First-principles data

## a-SiO2 with an OH site density of 4.1 sites/nm², reaction Mo(cht)(CO)3 → Mo(cht)(CO)2* + CO (Mo(cht)(CO)3 = tricarbonyl(cycloheptatriene)molybdenum) at a full inhibitor layer of (dimethylamino)trimethylsilane (bound by SiMe3(NMe2) + H* → SiC3H9* + C2H7N; 2.8 per nm²), 1.45 nm² surface unit cell, gas-phase pressure of 10 Pa
transition-state theory on optB88-vdW//r²SCAN+rVV10 results
remark: not checked against measurements; a spectator ligand has slipped on or left its metal; from a constrained structure, not a true saddle; one patch of a glass that a learned potential made; the slab has a lower form; with estimated vibrations
log10 of the net rate per site in s⁻¹, ignoring competing reactions (150 °C): -27.9
log10 of the net rate per site in s⁻¹, ignoring competing reactions (250 °C): -22.8
log10 of the net rate per site in s⁻¹, ignoring competing reactions (350 °C): -19.3

## clean Cu(111), reaction [C5H9O2]* + Ru(tmm)(CO)3 → [C5H9O2]Ru(tmm)(CO)2* + CO (Ru(tmm)(CO)3 = tricarbonyl(trimethylenemethane)ruthenium) at a full inhibitor layer of pivalic acid (bound by tBuCOOH → C5H9O2* + ½ H2; 3.4 per nm²), 1.48 nm² surface unit cell, gas-phase pressure of 10 Pa
transition-state theory on optB88-vdW//r²SCAN+rVV10 results
remark: not checked against measurements; a higher saddle may lie on the way; an unconfirmed saddle; with estimated vibrations
log10 of the net rate per site in s⁻¹, ignoring competing reactions (150 °C): -27.3
log10 of the net rate per site in s⁻¹, ignoring competing reactions (250 °C): -22.2
log10 of the net rate per site in s⁻¹, ignoring competing reactions (350 °C): -18.7

## clean W(110), reaction HfCl4 → HfCl3* + Cl* at a full inhibitor layer of tris(dimethylamino)(methyl)silane (bound by SiMe(NMe2)3 → SiC5H15N2* + C2H6N*; 1.3 per nm²), 1.48 nm² surface unit cell, gas-phase pressure of 10 Pa
transition-state theory on r²SCAN+rVV10 results
remark: not checked against measurements; a higher saddle may lie on the way; a product has no bond to the surface, and might desorb; from a constrained structure, not a true saddle; other bonds change too; the inhibitors move aside, over an unknown barrier; the top may be a constrained point on the way into the layer; with estimated vibrations
log10 of the net rate per site in s⁻¹, ignoring competing reactions (150 °C): -3.7
log10 of the net rate per site in s⁻¹, ignoring competing reactions (250 °C): -3.3
log10 of the net rate per site in s⁻¹, ignoring competing reactions (350 °C): -3.4

## clean Ru(0001), reaction Ru(chd)(CO)3 → C9H7O3Ru* + H* (by C-H scission; Ru(chd)(CO)3 = tricarbonyl(1,3-cyclohexadiene)ruthenium) at a full inhibitor layer of acetylacetone (enol) (bound by Hacac → C5H7O2* + ½ H2; 2.5 per nm²), less one molecule per cell,, 1.57 nm² surface unit cell, gas-phase pressure of 10 Pa
transition-state theory on r²SCAN+rVV10 results
remark: not checked against measurements; assumes that the H is carried off; with estimated vibrations
log10 of the net rate per site in s⁻¹, ignoring competing reactions (150 °C): -2.7
log10 of the net rate per site in s⁻¹, ignoring competing reactions (250 °C): 0.3
log10 of the net rate per site in s⁻¹, ignoring competing reactions (350 °C): 2.3